GGA-PBEsol gives gamma-TiAl (space group P4/mmm) a resistivity–mean free path product in the basal plane of 7.918 10⁻¹⁶ Ω m² and a ρλ along the c-axis of 10.49 10⁻¹⁶ Ω m².